Hf3 Se5 Te1 in Cm, free-standing 2D crystal, 2L
functional: PBE+D3(BJ)
cleavage energy: 0.4 J/m²

BN (boron nitride) in P6̄m2, free-standing 2D crystal, 1-layer
functional: DFT-LDA
ionization potential: 6.1 eV

half-Heusler ScAuSn(110) surface, 11.3 Å thin film
functional: vdW-DF-C09
work function: 4.0 eV

CoAgCu2 in P4/mmm
functional: EAM (force field)
lowest optical phonon at the zone centre (negative if imaginary): 86.81 cm⁻¹